At the SevenNet-0 (machine-learned potential) level, Zr2TiSiO8 (Pm) (remark: doubtful: the cell and its end members may not have kept one structure) shows an energy of mixing from ZrTiO4 and ZrSiO4 in the Pmn21 structure of -3.165 meV/atom.